Simulation summary

## MoWS2Se2 (space group Cm), atomically thin sheet, 2 layers
optB88-vdW results
remark: doubtful
electron effective mass m*: 0.56 m0

## Sc4InGaAl2O12 (space group R3)
DFT-PBE results
electron effective mass m*: 0.49 m0

## Ta2W2O11 (space group R-3m)
PBE+D3(BJ) results
electron effective mass m*: 0.70 m0

## Hg2Cd2MgS2Te3 (space group Cm)
DFT-r2SCAN results
electron effective mass m*: 0.09 m0

## Sn2HfS6 (space group C2/m), atomically thin sheet, 1 layer
DFT (LDA) results
remark: doubtful
electron effective mass m*: 0.54 m0

## SnGe2Si9 (space group Cm)
DFT-r2SCAN results
electron effective mass m*: 0.27 m0

## NbTaLi8K2O10 (space group P1)
DFT (LDA) results
remark: doubtful
electron effective mass m*: 4.67 m0

## Al5PSb3As (space group Cm)
DFT-PBEsol results
electron effective mass m*: 0.37 m0

## GaAlCs2S4 (space group C2)
DFT (LDA) results
electron effective mass m*: 0.33 m0

## Sn2S3Se (space group Cm), sheet, 1 layer
r2SCAN+D3(BJ) results
remark: doubtful
electron effective mass m*: 0.36 m0

## TiZrCa2O6 (space group I4/m)
DFT-PBE results
remark: doubtful
electron effective mass m*: 1.03 m0

## InGaS2 (space group R3m), sheet, 2 layers
DFT (LDA) results
electron effective mass m*: 0.20 m0

## Na6AsPS8 (space group P-4)
DFT-PBEsol results
electron effective mass m*: 0.58 m0

## CsPbI2Cl (space group P4/mmm)
DFT-PBE results
electron effective mass m*: 0.19 m0

## Cd3ZnS3Se (space group Cm)
optB88-vdW results
electron effective mass m*: 0.10 m0

## ZnCsBr3 (space group P63/mmc)
DFT-PBEsol results
electron effective mass m*: 0.30 m0

## NbTaBr5Cl3 (space group P1)
DFT-PBE results
electron effective mass m*: 1.86 m0

## Si5C7 (space group P1)
SCAN results
electron effective mass m*: 0.54 m0

## Hg3Sb2S2Cl8 (space group C2/m)
SCAN results
electron effective mass m*: 1.63 m0

## CrMoO5S (space group Pm)
DFT-PBE results
remark: doubtful
electron effective mass m*: 3.80 m0

## SnZn2Mg2SiO8 (space group Imm2)
PBEsol+D3(BJ) results
electron effective mass m*: 0.28 m0

## 24H-CdI2, atomically thin sheet, 1 layer
PBE+D3(BJ) results
electron effective mass m*: 0.47 m0

## Al2YLaO6 (space group R32)
DFT-PBEsol results
electron effective mass m*: 1.22 m0

## InAl5P3As3 (space group Pm)
DFT-PBEsol results
electron effective mass m*: 0.32 m0

## GeSb2S2Te2 (space group R3m)
optB88-vdW results
remark: doubtful: the k-points may have missed a band edge, or a crossing of bands
electron effective mass m*: 0.16 m0

## Tl3AsSe3 (space group R3m)
RPBE results
electron effective mass m*: 0.25 m0

## TiMg2GeO6 (space group R3)
RPBE results
electron effective mass m*: 1.57 m0

## Sn2Ni2TiHf (space group Pmn21)
DFT-PBE results
remark: doubtful
electron effective mass m*: 0.65 m0

## MoWS2Te2 (space group Cm), atomically thin sheet, 2 layers
r2SCAN+D3(BJ) results
electron effective mass m*: 0.47 m0

## InScO3 (space group R-3)
DFT (LDA) results
electron effective mass m*: 0.45 m0

## InAlSc3N5 (space group Cmcm)
DFT-PBEsol results
electron effective mass m*: 0.27 m0

## NaKSb2O6 (space group R3)
DFT-r2SCAN results
electron effective mass m*: 0.43 m0